First-principles data

r²SCAN ΔSCF on r²SCAN+rVV10 geometries gives a C atom (in C2H5; bonded to 3 H and C) of reacted ZnEt2 (split into C2H5Zn (on Co and Si) and C2H5 (on Si)) on Si-terminated bare CoSi₂(111) surface (outermost trilayer Si-Co-Si) (coverage 0.91 per nm²) (remark: its lab check passed, but had no case like this; other products may be lower) a core-level C 1s binding energy (from the Fermi level, calibrated to one measured line) of 283.82 eV.
HSE predicts that LaMg2Pd in Cmcm (r2SCAN structure, axes a < c < b) has a mean Fermi velocity of 5.09 ×10⁵ m/s.
r²SCAN predicts that a Ga atom (bonded to 4 O at 1.80 to 1.85 Å) in non-crystalline In–Ga–Zn oxide with [In]:[Ga]:[Zn] = 1:3:2 (defect-free, quenched sample 2) (remark: such values missed their lab check; a learned potential made the glass) has a quadrupole coupling C_Q of ⁷¹Ga of -13.2 MHz and a field-gradient asymmetry η of 0.80.
ωB97M-V//PBE0-D3(BJ) predicts that the gas-phase reaction TiCl3(OtBu) → TiCl3 + OtBu (remark: not checked against measurements; unsure, as CCSD(T) disagrees) has a bond dissociation enthalpy at 298 K of 386.7 kJ/mol, a Gibbs energy of reaction at 298 K and 1 bar of 336 kJ/mol, a Gibbs energy of reaction at 500 K and 1 bar of 299 kJ/mol and a Gibbs energy of reaction at 700 K and 1 bar of 262 kJ/mol.
r²SCAN+rVV10 gives Au substituting for Se in free-standing monolayer 1T-PtSe₂ (remark: such values missed their lab check) a transition level above valence band (+1/0) of 0.84 eV, a transition level below conduction band (+1/0) of 0.73 eV, a transition level relative to the vacuum level (+1/0) of -5.11 eV, a transition level above valence band (0/-1) of 1.58 eV, a transition level below conduction band (0/-1) of -0.01 eV and a transition level relative to the vacuum level (0/-1) of -4.37 eV.
optB88-vdW//r²SCAN+rVV10 gives the reaction Ge2H6 → GeH3* + GeH3* (opening one of the surface's Si-O bonds) on amorphous SiO₂ after drying, with exposed, strained Si and a free OH coverage of 1.4 per nm² (1.45 nm² cell) (remark: not checked against measurements; one patch of a glass that a learned potential made; the slab has a lower form) a reaction energy (from the separated reactants to the adsorbed products) of -0.70 eV.
r²SCAN on r²SCAN+rVV10 geometries predicts that an N atom (bonded to 2 C and Si, and to Mg of the surface) of intact adsorbed SiMe3(NMe2) on clean MgO(100) (coverage 0.71 per nm²) has a Bader charge of N (ground state) of -1.50 e, a Bader charge of N (with the core hole, counting its charge) of -1.32 e and an adsorbate's gain of Bader electrons with the core hole (which overstates the charge transfer) of 0.10.
CCSD(T)//ωB97X-D3(BJ) predicts that the gas-phase EI fragmentation pathway NiHI + e⁻ → NiH + I⁺ + 2e⁻ (remark: not checked against measurements; includes a large, rough spin-orbit shift) has a thermochemical threshold energy at 0 K of 12.40 eV.